Computed values

compound  space group  case  functional  remark  result
WCrB  Pnma, #62  neutral Cr_W defect, 24-atom cell  HSE06  -  density of states within about 0.4 eV of the Fermi energy 0.458 states/eV per atom
Ba2Ag  P31m, #157  neutral V_Ag defect (site 1 of 2), 27-atom cell  PBEsol  -  density of states within about 0.4 eV of the Fermi energy 1.159 states/eV per atom
Ba3Zn2Ge4  -  film, in (110) orientation,, about 8 Å thick (on the ordered crystal's own axes)  PBEsol  -  work function φ 3.04 eV
Ta6NbCo6  R-3m, #166  (10-11)-oriented surface, 8.4 Å film  HSE06  -  work function φ 4.23 eV
Cd3Zn3TeS3Se2  Cm, #8  neutral Se_i defect, 36-atom cell  M06-SX  -  calculated maximum gap around the Fermi energy 1.731 eV; calculated energy separation between the highest filled and lowest empty states 1.731 eV
full-Heusler ZrNi2Ga  -  (110)-oriented surface, 4.3 Å film  r2SCAN  -  surface energy γ 1.66 J/m²
SiSbSe3  R-3, #148  -  SevenNet-0+D3(BJ) (machine-learned potential)  -  C44 8.46 GPa; νH 0.290
YScN2  I41/amd  -  SevenNet-0 (machine-learned potential)  -  formation energy -1.80 eV atom⁻¹
ZrVSe4  P2/m, #10  2D slab, 1 layer  HISS  -  total magnetic moment per atom 0.22 Bohr magnetons per atom
Ti2PtSi2  P4/mbm  (100) surface, 9.3 Å film  r2SCAN+SOC  doubtful: it includes the strain energy of another functional's geometry  surface energy γ 2.12 J/m²
Ti2TaW2N5  P3m1, #156  P_N defect (next to 3 Ta and 3 Ti), 1 in 20  r2SCAN+SOC  -  density of states within about 0.4 eV of the Fermi energy 0.406 states/eV per atom
SrAl2H2  P-3m1, #164  (11-20)-oriented surface, 9.0 Å film  PBEsol  -  density of states within about 0.2 eV of the Fermi energy 0.386 states/eV per atom
YNi3AlB  P6/mmm, #191  neutral C_i defect, 36-atom cell, from the pure elements  PBEsol  -  E_f 2.05 eV
Zr4GaB  P4/mcc, #124  -  LAK  doubtful: it includes the strain energy of another functional's geometry  formation energy -0.38 eV atom⁻¹
triplatinum tetroxide  Pm-3n, #223  -  LAK  -  density of states within about 0.4 eV of the Fermi energy 0.613 states/eV per atom
TiNbNi  Ima2  -  PBEsol  -  volume 14.7 Å³ per atom